Crystal, System, Theory, Remark, Quadrupole coupling C_Q of ¹⁷O [MHz]
low-density amorphous structure of InGaZnO4 at 5.53 grams per cubic centimetre, "O atom (bonded to 1 In, 1 Ga and 1 Zn; 2.28 Å from the defect) at interstitial H (charge -1; as a hydroxyl; nearest metals Zn at 2.4 Å, Zn at 2.4 Å, Ga at 2.5 Å, In at 2.9 Å and Ga at 2.9 Å)", LAK on r2SCAN geometries, "such values missed their lab check; a learned potential made the glass; metals trap two of the electrons, and in HSE06 such forms are almost never as stable as charge +1; includes a lasting rearrangement of the glass", 4.40